ordered BeTe₀.₂₅Se₀.₇₅ (space group P-43m, cubic); PBEsol+D3 (remark: doubtful: it includes the strain energy of another functional's geometry); energy of mixing from BeTe and BeSe in the F-43m structure: 24.93 meV/atom